DFT results

| Formula | Case | Functional | Remark | Result |
|---|---|---|---|---|
| reaction Ru(Me-amd)2(CO)2* + O* → Ru(Me-amd)(CO)2* + CH3NC(CH3)(O)NCH3* on Ru(10-15) | Me-amd: N,N'-dimethylacetamidinate | optB88-vdW//rev-vdW-DF2 | this method puts whole depositions too far uphill | reaction energy (each species adsorbed separately) -0.12 eV |
| Cu(110) slab, initially bare, with O surface coverage of 8.4 atoms per square nanometre | surface unit cell of 0.72 nm² | RPBE//r2SCAN+rVV10 | a rebuilt layer, which a real surface needn't reach; r2SCAN+rVV10 missed its lab check on level shifts | work function 4.52 eV; change in work function from the unmodified surface 0.22 eV |
| amorphous In-Ga-Zn oxide (In:Ga:Zn = 2:1:3) | O atom (bonded to 2 In and 1 Ga; 3.80 Å from the defect) at an O vacancy (charge +2; the missing O was bonded to 1 In, 1 Ga and 2 Zn; nearest metals Zn at 2.1 Å, Zn at 2.2 Å, In at 2.4 Å, Ga at 2.5 Å and In at 3.0 Å) | HSE06 on r2SCAN geometries | such values missed their lab check; a learned potential made the glass | quadrupole coupling C_Q of ¹⁷O 5.31 MHz |
| amorphous SiO2 with 4.1 OH per nm² | C atom (in C12H33HfN4; bonded to 2 H, N and C; C-N 1.48 Å, C-C 1.52 Å) of reacted Hf(NEtMe)4 (turned into C12H33HfN4 (with H from the slab, on O)), coverage 0.69 per nm² | r2SCAN+rVV10 | one small patch, and a learned potential made the glass; the surface is metastable, as it has a lower form; other products may be lower | bond length C-H 1.09 Å; height above the adsorbate-free surface's top heavy atom 0.7 Å |